Simulation summary

Q: What does PET-OMAD-S (machine-learned potential) give for CuPt-ordered InGaAs$_2$ (under biaxial strain of -0.5% in the (0001) plane)?
A: The atomic volume is 25.3 Å³ per atom.

Q: What does LAK give for Li3BiTe3 (space group R3c)?
A: The atomic volume is 30.9 Å³ per atom.